According to DFT (PBEsol), LaPtGeN in P4/nmm has a ρ of 10.15 g cm⁻³, a mean NN distance of 2.141 Å, a lattice parameter a of 3.954 Å, a unit cell dimension c of 8.803 Å and an average nearest-neighbor distance at the 4-coordinate Pt site of 2.479 Å.
According to DFT (r2SCAN), monoclinic Sr6SSe3Te2 in C2/m has a ρ of 4.460 g cm⁻³, a mean NN distance of 3.135 Å, a lattice parameter a of 19.69 Å, a b of 4.509 Å, a unit cell dimension c of 9.050 Å and a lattice parameter β (conventional cell) of 103.3 degrees.
At the DFT (r2SCAN) level, orthorhombic VRh in Cmmm shows a ρ of 9.546 g cm⁻³, a mean NN distance of 2.481 Å, a lattice parameter a of 5.730 Å, a b of 6.693 Å, a unit cell dimension c of 2.792 Å and an average nearest-neighbor distance at the 13-coordinate Rh site of 2.717 Å.
At the DFT (r2SCAN) level, GaB3P4 in Cm shows a ρ of 3.438 g cm⁻³, a mean NN distance of 2.020 Å, a lattice parameter a of 12.57 Å, a b of 3.335 Å, a unit cell dimension c of 5.856 Å and a lattice parameter β (conventional cell) of 117.2 degrees.
According to DFT (PBEsol), rhombohedral Sc2InS in R3m has a ρ of 4.841 g cm⁻³, a mean NN distance of 2.647 Å, a lattice parameter a of 3.507 Å, a unit cell dimension c of 22.88 Å and an average nearest-neighbor distance at the 6-coordinate S site of 2.501 Å.
According to DFT (r2SCAN), MgTiPtCu in F-43m has a ρ of 9.151 g cm⁻³, a mean NN distance of 2.691 Å, a lattice parameter a of 6.215 Å and an average nearest-neighbor distance at the 8-coordinate Cu site of 2.691 Å.
According to hybrid DFT (HSE06), orthorhombic ordered Cd0.75Zn0.25Te in Pmm2 has a ρ of 5.631 g cm⁻³, a mean NN distance of 2.754 Å, a lattice parameter a of 4.556 Å, a b of 9.134 Å, a unit cell dimension c of 6.470 Å and an average nearest-neighbor distance at the 4-coordinate Zn site of 2.688 Å.
At the DFT (PBEsol) level, orthorhombic TaPdGeSi in Pmn21 shows a ρ of 10.23 g cm⁻³, a mean NN distance of 2.555 Å, a lattice parameter a of 2.964 Å, a b of 6.139 Å, a unit cell dimension c of 6.924 Å and an average nearest-neighbor distance at the 10-coordinate Ta site of 2.775 Å.
At the DFT (r2SCAN) level, orthorhombic Hf2CN in Pmmn shows a ρ of 13.19 g cm⁻³, a mean NN distance of 2.269 Å, a lattice parameter a of 3.246 Å, a b of 4.571 Å, a unit cell dimension c of 6.502 Å and an average nearest-neighbor distance at the 6-coordinate Hf site of 2.294 Å.
At the DFT (r2SCAN) level, monoclinic Rb2Cs2ThO4 in C2/m shows a ρ of 5.517 g cm⁻³, a mean NN distance of 2.530 Å, a lattice parameter a of 13.30 Å, a b of 3.792 Å, a unit cell dimension c of 9.841 Å and a lattice parameter β (conventional cell) of 117.3 degrees.
At the DFT (r2SCAN) level, orthorhombic Mg3SSeTe in Imm2 shows a ρ of 3.164 g cm⁻³, a mean NN distance of 2.567 Å, a lattice parameter a of 4.279 Å, a b of 4.282 Å, a unit cell dimension c of 17.85 Å and an average nearest-neighbor distance at the 4-coordinate Mg site of 2.611 Å.
At the DFT (r2SCAN) level, tetragonal Hf2TiC3 in I4/mmm shows a ρ of 10.35 g cm⁻³, a mean NN distance of 2.222 Å, a lattice parameter a of 3.223 Å, a unit cell dimension c of 13.61 Å and an average nearest-neighbor distance at the 6-coordinate Ti site of 2.257 Å.
At the DFT (r2SCAN) level, orthorhombic NbW3CN3 in Pmm2 shows a ρ of 13.96 g cm⁻³, a mean NN distance of 2.186 Å, a lattice parameter a of 2.848 Å, a b of 2.902 Å, a unit cell dimension c of 10.05 Å and an average nearest-neighbor distance at the 6-coordinate Nb site of 2.220 Å.
At the DFT (r2SCAN) level, orthorhombic TiWRhAl3 in Amm2 shows a ρ of 7.757 g cm⁻³, a mean NN distance of 2.621 Å, a lattice parameter a of 4.206 Å, a b of 3.448 Å, a unit cell dimension c of 12.27 Å and an average nearest-neighbor distance at the 12-coordinate Rh site of 2.763 Å.
At the DFT (r2SCAN) level, rhombohedral InGa5AlP7 in R3m shows a ρ of 3.986 g cm⁻³, a mean NN distance of 2.370 Å, a lattice parameter a of 3.902 Å, a unit cell dimension c of 67.04 Å and an average nearest-neighbor distance at the 4-coordinate P site of 2.392 Å.
At the DFT (r2SCAN) level, zinc-blende BeSe (biaxially strained by -1.6% in the (110) plane) shows a ρ of 4.340 g cm⁻³, a mean NN distance of 2.210 Å, a min. Se–1NN distance of 2.210 Å, a maximum distance from Se to its first-shell neighbors of 2.230 Å and a strain perpendicular to the (110) plane of 0.806 %. Experiment gives unstrained BeSe (sphalerite, F-43m) a density of 4.315 g/cm³.
According to DFT (r2SCAN), orthorhombic In2Ga2NP2As in Pmm2 has a ρ of 5.202 g cm⁻³, a mean NN distance of 2.270 Å, a lattice parameter a of 3.854 Å, a b of 7.869 Å, a unit cell dimension c of 5.474 Å and a mean shortest distance from In to any other atom of 2.184 Å.
At the hybrid DFT (HSE06) level, SrWS4 in I41/a shows a ρ of 4.154 g cm⁻³, a mean NN distance of 2.339 Å, a lattice parameter a of 6.355 Å, a unit cell dimension c of 15.82 Å and an average nearest-neighbor distance at the 8-coordinate Sr site of 3.166 Å.
At the DFT (r2SCAN) level, monoclinic ordered MgLaAgSi0.5Ge1.5 in C2 shows a ρ of 6.167 g cm⁻³, a mean NN distance of 2.702 Å, a lattice parameter a of 6.123 Å, a b of 11.31 Å, a unit cell dimension c of 6.127 Å and a lattice parameter β (conventional cell) of 90.21 degrees.
According to DFT (r2SCAN), monoclinic Ta2Nb4MoW5 in Cm has a ρ of 14.45 g cm⁻³, a mean NN distance of 2.778 Å, a lattice parameter a of 5.606 Å, a b of 9.087 Å, a unit cell dimension c of 8.370 Å and a lattice parameter β (conventional cell) of 109.6 degrees.
According to DFT (PBEsol), hexagonal Co2Si in P63/mmc has a ρ of 7.833 g cm⁻³, a mean NN distance of 2.285 Å, a lattice parameter a of 3.847 Å, a unit cell dimension c of 4.830 Å and an average nearest-neighbor distance at the 8-coordinate Co site of 2.442 Å. Measurements on Co2Si (Pnma) find a density of 7.28 g/cm³ (273 K).
According to hybrid DFT (HSE06), In3AlP4 in R3m has a ρ of 4.226 g cm⁻³, a mean NN distance of 2.479 Å, a lattice parameter a of 4.096 Å, a unit cell dimension c of 40.19 Å and an average nearest-neighbor distance at the 4-coordinate P site of 2.510 Å.
At the DFT (PBEsol) level, orthorhombic Mo3CuAl2 in Amm2 shows a ρ of 7.768 g cm⁻³, a mean NN distance of 2.632 Å, a lattice parameter a of 3.275 Å, a b of 4.126 Å, a unit cell dimension c of 12.82 Å and an average distance from the Mo site to its first coordination shell of 2.779 Å.
According to DFT (r2SCAN), monoclinic Zn3Sn2Te5 in C2/m has a ρ of 6.643 g cm⁻³, a mean NN distance of 2.883 Å, a lattice parameter a of 13.25 Å, a b of 6.059 Å, a unit cell dimension c of 9.366 Å and a lattice parameter β (conventional cell) of 134.5 degrees.